Calculations on an O atom (bonded to 1 In and 2 Ga; 3.45 Å from the defect) at an O vacancy (charge +2; the missing O was bonded to 2 In, 1 Ga and 1 Zn; nearest metals Ga at 2.2 Å, In at 2.3 Å, In at 2.6 Å, Zn at 3.7 Å and Zn at 3.7 Å) in low-density amorphous InGaZnO4 (5.53 g/cm³) with DFT (r2SCAN) (remark: such values missed their lab check; a learned potential made the glass; includes a lasting rearrangement of the glass) yield a C_Q(¹⁷O) of 4.56 MHz and an electric-field-gradient (EFG) asymmetry η of 0.41.